Computed values

Compound, Symmetry, System, Functional, Remark, Formation energy [eV]
Au3Cu7, "P-1, #2", "neutral point defect Cu(Au) (next to 2 Au and 10 Cu), supercell of 30 atoms, under copper-rich conditions", PET-OMAD-S (machine-learned potential), -, 0.06
Ti2TaRuAl4, "Pmm2, #25", "neutral point defect V(Al) (site 2 of 4), 32-atom supercell, referenced to the pure elements", r²SCAN, -, 2.91
CaYIr2Ga, "C2, #5", "neutral point defect V(Ga), 35-atom supercell, referenced to the pure elements", optPBE-vdW, doubtful: it includes the strain energy of another functional's geometry, 2.58
Ge4Se3Te, Pm, "neutral Se vacancy (site 1 of 3), 32-atom cell, from the pure elements", HSE06, doubtful: it includes the strain energy of another functional's geometry, 2.43